First-principles data

Crystal, Symmetry, System, Theory, Result
InAuCo, P3m1, "(11-20)-oriented surface, 4.4 Å thick", HSE, theoretical electronic band gap 0.00 eV
NbMoSeTe3, P3m1, -, OFR2, density of states N(E) averaged over approximately EF ± 0.4 eV 0.556 states/eV per atom; maximum local spin moment 0.001 Bohr magnetons
AuAgLa4Li2O4Se4, I-42m, -, GGA-PBEsol, atomic volume 18.7 Å3/atom
SrCa2Te3, P-3m1, -, HSE12s+SOC, theoretical electronic band gap 2.05 eV